DFT results

Within a fit to the RPA's screening (on r2SCAN's bands), triclinic H18N6S7Sb4Zn (P-1) is found to have an inverse screening length μ of 1.18 Å⁻¹.
trigonal ordered Mg0.5Zn0.5Se0.5S0.5 (P3m1) was studied in a fit to the RPA's screening (on r2SCAN's bands), where its inverse screening length μ equals 1.20 Å⁻¹.
Within a fit to the RPA's screening (on r2SCAN's bands), monoclinic Ag2GeHgS3Te (Cm) is found to have an inverse screening length μ of 1.23 Å⁻¹.
tetragonal CdF4In2 (I4/mmm) was studied in a fit to the RPA's screening (on r2SCAN's bands), where its inverse screening length μ equals 1.23 Å⁻¹.
tetragonal BeCdTe2 (I-42d) was studied in a fit to the RPA's screening (on r2SCAN's bands), where its inverse screening length μ equals 1.18 Å⁻¹.
ilmenite-type CuO3V (R-3) was studied in a fit to the RPA's screening (on r2SCAN's bands), where its inverse screening length μ equals 1.41 Å⁻¹.
Within a fit to the RPA's screening (on r2SCAN's bands), orthorhombic AgRb2Se4V (Fddd) is found to have an inverse screening length μ of 1.18 Å⁻¹.
triclinic Nb2Se9 (P-1) was studied in a fit to the RPA's screening (on r2SCAN's bands), where its inverse screening length μ equals 1.22 Å⁻¹.
Within a fit to the RPA's screening (on r2SCAN's bands), monoclinic CdCs3Te3 (C2/m) is found to have an inverse screening length μ of 1.11 Å⁻¹.
Within a fit to the RPA's screening (on r2SCAN's bands), orthorhombic AsS3Sb (Pnma) is found to have an inverse screening length μ of 1.22 Å⁻¹.
monoclinic B16PoSe15 (Cm) was studied in a fit to the RPA's screening (on r2SCAN's bands), where its inverse screening length μ equals 1.28 Å⁻¹.
Within a fit to the RPA's screening (on r2SCAN's bands), monoclinic Ag2CdGeSe2Te2 (C2) is found to have an inverse screening length μ of 1.16 Å⁻¹.
hexagonal K6Se4Zn (P6_3mc) was studied in a fit to the RPA's screening (on r2SCAN's bands), where its inverse screening length μ equals 1.14 Å⁻¹.
Within a fit to the RPA's screening (on r2SCAN's bands), raspite (PbWO4) (P21/c) is found to have an inverse screening length μ of 1.31 Å⁻¹.
Within a fit to the RPA's screening (on r2SCAN's bands), alpha-magnesium pyrovanadate is found to have an inverse screening length μ of 1.37 Å⁻¹.
Ga8Te12S3 (C2/c) was studied in a fit to the RPA's screening (on r2SCAN's bands), where its inverse screening length μ equals 1.16 Å⁻¹.
Within a fit to the RPA's screening (on r2SCAN's bands), Sr2SeBr2 (P-3m1) is found to have an inverse screening length μ of 1.19 Å⁻¹.
Within a fit to the RPA's screening (on r2SCAN's bands), monoclinic B15GaSe16 (Cm) is found to have an inverse screening length μ of 1.28 Å⁻¹.
Within a fit to the RPA's screening (on r2SCAN's bands), rhombohedral Al10MgO16 (R3m) is found to have an inverse screening length μ of 1.46 Å⁻¹.
monoclinic In4O8Si (C2/m) was studied in a fit to the RPA's screening (on r2SCAN's bands), where its inverse screening length μ equals 1.37 Å⁻¹.
LiCdBO3 (P-1) was studied in a fit to the RPA's screening (on r2SCAN's bands), where its inverse screening length μ equals 1.42 Å⁻¹.
Within a fit to the RPA's screening (on r2SCAN's bands), olivine-type Er2S4Zn is found to have an inverse screening length μ of 1.25 Å⁻¹.
Within a fit to the RPA's screening (on r2SCAN's bands), orthorhombic Cu2MoO4 (Fddd) is found to have an inverse screening length μ of 1.27 Å⁻¹.
Within a fit to the RPA's screening (on r2SCAN's bands), orthorhombic strontium hafnium oxide (Pnma) is found to have an inverse screening length μ of 1.43 Å⁻¹.
Within a fit to the RPA's screening (on r2SCAN's bands), orthorhombic ordered Ga0.2Al0.8Sb (Imm2) is found to have an inverse screening length μ of 1.13 Å⁻¹.
Within a fit to the RPA's screening (on r2SCAN's bands), tetragonal BeMgSe2 (I-42d) is found to have an inverse screening length μ of 1.20 Å⁻¹.
Within a fit to the RPA's screening (on r2SCAN's bands), monoclinic Ga7SbSe20 (Cm) is found to have an inverse screening length μ of 1.18 Å⁻¹.
calcite-type scandium orthoborate (R-3c) was studied in a fit to the RPA's screening (on r2SCAN's bands), where its inverse screening length μ equals 1.48 Å⁻¹.
tetragonal hafnium germanate (I4_1/amd) was studied in a fit to the RPA's screening (on r2SCAN's bands), where its inverse screening length μ equals 1.46 Å⁻¹.
cubic beryllium monoxide (Pm-3n) was studied in a fit to the RPA's screening (on r2SCAN's bands), where its inverse screening length μ equals 1.46 Å⁻¹.
rhombohedral Cd2HgO3 (R-3m) was studied in a fit to the RPA's screening (on r2SCAN's bands), where its inverse screening length μ equals 1.36 Å⁻¹.
Within a fit to the RPA's screening (on r2SCAN's bands), trigonal BaLi2Te2 (P-3m1) is found to have an inverse screening length μ of 1.11 Å⁻¹.